First-principles data

[PBE0-D3(BJ)//ωB97X-D3(BJ)] the gas-phase dissociative ionization e⁻ + RhCp(CO)2 → RhCp(CO) + CO⁺ + 2 e⁻ (remark: not checked against measurements; a ground state's spin is unsure): thermochemical threshold energy at 0 K = 16.42 eV
[r²SCAN-D4//ωB97X-D3(BJ)] the gas-phase dissociative ionization e⁻ + GeMe3(vinyl) → GeMe3 + C2H3⁺ + 2 e⁻ (remark: not checked against measurements): thermochemical threshold energy at 0 K = 12.25 eV
[PBE0-D3(BJ)//ωB97X-D3(BJ)] the gas-phase dissociative electron attachment e⁻ + BeO → Be + O⁻ (remark: not checked against measurements): thermochemical threshold energy at 0 K = 3.03 eV
[r²SCAN-D4//ωB97X-D3(BJ)] gas-phase dissociative electron attachment e⁻ + BCl2(OiPr) → BCl(OiPr) + Cl⁻ (remark: not checked against measurements): thermochemical threshold energy at 0 K = 1.44 eV
[B2GP-PLYP-D3(BJ)//ωB97X-D3(BJ)] gas-phase dissociative ionization e⁻ + Rh(C5Me5)(C2H4) → Rh(C2H4)⁺ + C5Me5 + 2 e⁻ (remark: not checked against measurements): thermochemical threshold energy at 0 K = 10.87 eV
[r²SCAN-D4//ωB97X-D3(BJ)] gas-phase DEA reaction TaI4 + e⁻ → TaI3⁻ + I (remark: not checked against measurements): thermochemical threshold energy at 0 K = 1.26 eV
[CCSD(T)//ωB97X-D3(BJ)] the gas-phase dissociative ionization e⁻ + GaCl2(OSiH3) → GaCl2 + SiH3O⁺ (rearranged) + 2 e⁻ (remark: not checked against measurements): thermochemical threshold energy at 0 K = 10.73 eV
[ωB97M-V//ωB97X-D3(BJ)] reaction CoHCl(g) + e⁻ → CoCl(g) + H⁻(g) (remark: not checked against measurements): thermochemical threshold energy at 0 K = 1.84 eV
[CCSD(T)//ωB97X-D3(BJ)] gas-phase DEA reaction NiOI + e⁻ → NiO⁻ + I (remark: not checked against measurements; a ground state's spin is unsure): thermochemical threshold energy at 0 K = 0.65 eV
[PBE0-D3(BJ)//ωB97X-D3(BJ)] reaction BH(OH)(g) + e⁻ → BH(g) + OH⁻(g) (remark: not checked against measurements): thermochemical threshold energy at 0 K = 4.25 eV
[CCSD(T)//ωB97X-D3(BJ)] the gas-phase dissociative electron attachment e⁻ + GaH3(PMe3) → GaH2(PMe3)⁻ + H (remark: not checked against measurements): thermochemical threshold energy at 0 K = 2.77 eV
[CCSD(T)//ωB97X-D3(BJ)] the gas-phase ion-pair formation e⁻ + CoI(CO)2 → Co(CO)2⁺ + I⁻ + e⁻ (remark: not checked against measurements): thermochemical threshold energy at 0 K = 6.71 eV
[B2GP-PLYP-D3(BJ)//ωB97X-D3(BJ)] gas-phase dissociative electron attachment e⁻ + MeNH2 → NHMe⁻ + H, parent molecule: methylamine (remark: not checked against measurements): thermochemical threshold energy at 0 K = 3.76 eV
[ωB97M-V//ωB97X-D3(BJ)] gas-phase ion-pair formation e⁻ + MoO2(NEt2) → MoO(NEt2)⁺ (rearranged) + O⁻ + e⁻ (remark: not checked against measurements): thermochemical threshold energy at 0 K = 11.66 eV
[PBE0-D3(BJ)//ωB97X-D3(BJ)] gas-phase dissociative electron attachment e⁻ + SiH2(NsBu2) → SiH(NsBu2) + H⁻ (remark: not checked against measurements): thermochemical threshold energy at 0 K = 1.63 eV
[PBE0-D3(BJ)//ωB97X-D3(BJ)] gas-phase dissociative ionization e⁻ + Htfac → tfac⁺ (rearranged) + H + 2 e⁻, parent molecule: trifluoroacetylacetone (enol), tfac: the neutral radical of the trifluoroacetylacetonato ligand: thermochemical threshold energy at 0 K = 12.92 eV